{"formula": "MnAl2Ge(001) surface", "sg": "Cmcm", "case": "3.9-Å-thick slab", "xc": "LDA", "N(E) within ~0.2 eV of E_F [states/eV per atom]": 0.469, "spin polarization near E_F [%]": -52.09, "maximum spin magnetic moment on a single atom [Bohr magnetons]": 0.802}
{"formula": "Pt5Ag4", "sg": "I4/mmm", "case": "(100) surface, 8.5 Å film", "xc": "r²SCAN", "N(E) within ~0.2 eV of E_F [states/eV per atom]": 0.909}
{"formula": "TaAu5(010) surface", "sg": "Amm2", "case": "7.0-Å-thick slab", "xc": "r²SCAN", "remark": "doubtful", "N(E) within ~0.2 eV of E_F [states/eV per atom]": 0.346}
{"formula": "CaCu2Al", "case": "film, in (11-20) orientation,, thickness ≈ 10 Å, Sn substituted for the outermost Al", "xc": "HSEsol", "N(E) within ~0.2 eV of E_F [states/eV per atom]": 0.284}
{"formula": "NiBiSe", "sg": "P213", "case": "(001) surface, 9.2 Å film", "xc": "HSE06", "N(E) within ~0.2 eV of E_F [states/eV per atom]": 0.343}
{"formula": "Y2Ni3Cu(10-10) surface", "sg": "P6_3/mmc", "case": "4.4-Å-thick slab", "xc": "GGA-PBEsol", "N(E) within ~0.2 eV of E_F [states/eV per atom]": 0.946}
{"formula": "MgCo4Ge6(001) surface", "sg": "I-42m", "case": "8.6-Å-thick slab", "xc": "GGA-PBEsol", "remark": "doubtful: the average over energy may be far from the value at the Fermi level itself, and can even change the other way", "N(E) within ~0.2 eV of E_F [states/eV per atom]": 0.380}
{"formula": "Ru2CuAl3", "sg": "P4/mmm", "case": "(110) surface, 8.6 Å film", "xc": "SOGGA", "N(E) within ~0.2 eV of E_F [states/eV per atom]": 0.543}
{"formula": "WPt2", "sg": "Cmcm", "case": "(001) surface, 4.5 Å film", "xc": "r2SCAN+SOC", "N(E) within ~0.2 eV of E_F [states/eV per atom]": 0.836}
{"formula": "Mn2Co(001) surface", "sg": "I4_1/amd", "case": "5.2-Å-thick slab", "xc": "GGA-PBEsol", "remark": "not the ground state; doubtful: the cells may be in different spin or electronic states, so their differences needn't come from the stated change", "N(E) within ~0.2 eV of E_F [states/eV per atom]": 1.237, "spin polarization near E_F [%]": -14.63, "maximum spin magnetic moment on a single atom [Bohr magnetons]": 2.876}
{"formula": "MgMo2Si2(100) surface", "sg": "P4/mbm", "case": "13.2-Å-thick slab", "xc": "LDA", "N(E) within ~0.2 eV of E_F [states/eV per atom]": 0.648}
{"formula": "FeCoPt", "sg": "P-6m2", "xc": "SCAN+rVV10", "N(E) within ~0.2 eV of E_F [states/eV per atom]": 0.479, "mean Fermi speed [10⁵ m/s]": 4.723, "spin polarization near E_F [%]": -46.23, "maximum spin magnetic moment on a single atom [Bohr magnetons]": 3.032}
{"formula": "LuZnSn2(100) surface", "sg": "P4/nmm", "case": "6.4-Å-thick slab", "xc": "r2SCAN+SOC", "N(E) within ~0.2 eV of E_F [states/eV per atom]": 0.612}
{"formula": "MnCo4Ni8(100) surface", "sg": "C2/m", "case": "7.8-Å-thick slab", "xc": "GGA-PBEsol", "N(E) within ~0.2 eV of E_F [states/eV per atom]": 1.378, "spin polarization near E_F [%]": -56.94, "maximum spin magnetic moment on a single atom [Bohr magnetons]": 2.976}
{"formula": "LaAuGaAl2(100) surface", "sg": "Imm2", "case": "6.5-Å-thick slab", "xc": "GGA-PBEsol", "remark": "doubtful", "N(E) within ~0.2 eV of E_F [states/eV per atom]": 0.521}
{"formula": "Ir4Cu", "sg": "I4/m", "xc": "LDA", "N(E) within ~0.2 eV of E_F [states/eV per atom]": 0.877}